{"compound": "Ga5N2PAs2", "space_group": "Imm2, #44", "method": "PET-MAD-S 1.6 (machine-learned potential)", "frequency of the lowest Γ-point optical mode (negative values denote imaginary frequencies) [cm-1]": 75.78}
{"compound": "ordered VS0.5Se1.5", "space_group": "Pmn2_1, #31", "system": "under biaxial strain of +1.5% in the (001) plane", "method": "HSE", "calculated bandgap [eV]": 0.0}
{"compound": "Ag6GeSO8", "space_group": "I41/amd", "method": "LAK", "remark": "doubtful: the gap is so narrow that the bands may be crossed or inverted", "calculated minimum direct band gap [eV]": 0.109}
{"compound": "Sr4As2ClBr", "space_group": "P-1, #2", "method": "GGA-PBEsol", "enthalpy of formation [eV atom⁻¹]": -1.6}
{"compound": "W4Ir2PtAg", "space_group": "Pmm2, #25", "system": "under biaxial strain of +0.5% in the (001) plane", "method": "r²SCAN", "electronic density of states near the Fermi level (within about 0.2 eV) [states/eV per atom]": 0.498, "total energy per atom referenced to zero strain [meV atom⁻¹]": 1.444, "average in-plane stress (tensile positive) [GPa]": 3.095}
{"compound": "Cd3Mg2Se3TeS", "space_group": "Cm, #8", "method": "HSE", "calculated minimum direct band gap [eV]": 1.753}
{"compound": "platinum silicide (PtSi)", "space_group": "P6_3/mmc, #194", "method": "r²SCAN", "elastic Debye temperature θD [K]": 306.8}
{"compound": "discandium carbide (Sc2C)", "space_group": "P-3m1, #164", "system": "under 8 GPa", "method": "AM05", "electronic density of states near the Fermi level (within about 0.2 eV) [states/eV per atom]": 0.845, "average band velocity magnitude at EF [10⁵ m/s]": 2.038}